At the binary-encounter-Bethe (BEB) theory on G0W0 levels//ωB97X-D3(BJ) level, gaseous InCl3(py) (name: trichloro(pyridine)indium) (remark: not checked against measurements) shows a total electron-impact ionization cross section at 12 eV of 0.743 Å², a total electron-impact ionization cross section at 15 eV of 4.19 Å², a total electron-impact ionization cross section at 20 eV of 10.1 Å², a total electron-impact ionization cross section at 30 eV of 18.4 Å², a total electron-impact ionization cross section at 50 eV of 25.3 Å² and a total electron-impact ionization cross section at 70 eV of 26.7 Å². At the binary-encounter-Bethe (BEB) theory on Hartree-Fock orbitals with an ωB97M-V threshold level, gaseous [NbCl5]2 (name: niobium pentachloride dimer) (remark: not checked against measurements) shows a total electron-impact ionization cross section at 12 eV of 0.466 Å². According to binary-encounter-Bethe (BEB) theory on G0W0 levels//ωB97X-D3(BJ), gaseous SiH3OO (name: silylperoxyl radical) (remark: not checked against measurements) has a total electron-impact ionization cross section at 12 eV of 0.0630 Å², a total electron-impact ionization cross section at 15 eV of 0.573 Å², a total electron-impact ionization cross section at 20 eV of 2.03 Å², a total electron-impact ionization cross section at 30 eV of 4.41 Å², a total electron-impact ionization cross section at 50 eV of 6.47 Å² and a total electron-impact ionization cross section at 70 eV of 7.03 Å². At the binary-encounter-Bethe (BEB) theory on G0W0 levels//ωB97X-D3(BJ) level, gaseous Si5H12 (name: neopentasilane) (remark: not checked against measurements) shows a total electron-impact ionization cross section at 12 eV of 1.13 Å², a total electron-impact ionization cross section at 15 eV of 4.71 Å², a total electron-impact ionization cross section at 20 eV of 10.9 Å², a total electron-impact ionization cross section at 30 eV of 18.6 Å², a total electron-impact ionization cross section at 50 eV of 22.8 Å² and a total electron-impact ionization cross section at 70 eV of 22.5 Å². According to binary-encounter-Bethe (BEB) theory on G0W0 levels//ωB97X-D3(BJ), gaseous NFBr (name: bromofluoronitrogen) (remark: not checked against measurements) has a total electron-impact ionization cross section at 12 eV of 0.0752 Å², a total electron-impact ionization cross section at 15 eV of 0.792 Å², a total electron-impact ionization cross section at 20 eV of 2.09 Å², a total electron-impact ionization cross section at 30 eV of 4.15 Å², a total electron-impact ionization cross section at 50 eV of 6.05 Å² and a total electron-impact ionization cross section at 70 eV of 6.59 Å². At the binary-encounter-Bethe (BEB) theory on G0W0 levels//ωB97X-D3(BJ) level, gaseous CrO2H(NMe2) (name: (dimethylamido)hydridodioxochromium) (remark: not checked against measurements) shows a total electron-impact ionization cross section at 12 eV of 0.228 Å², a total electron-impact ionization cross section at 15 eV of 1.45 Å², a total electron-impact ionization cross section at 20 eV of 4.49 Å², a total electron-impact ionization cross section at 30 eV of 9.13 Å², a total electron-impact ionization cross section at 50 eV of 13.4 Å² and a total electron-impact ionization cross section at 70 eV of 14.7 Å². According to binary-encounter-Bethe (BEB) theory on G0W0 levels//ωB97X-D3(BJ), gaseous TeO2(OH) (name: hydroxodioxotellurium) (remark: not checked against measurements) has a total electron-impact ionization cross section at 12 eV of 0.137 Å², a total electron-impact ionization cross section at 15 eV of 0.946 Å², a total electron-impact ionization cross section at 20 eV of 2.84 Å², a total electron-impact ionization cross section at 30 eV of 5.66 Å², a total electron-impact ionization cross section at 50 eV of 8.33 Å² and a total electron-impact ionization cross section at 70 eV of 9.14 Å².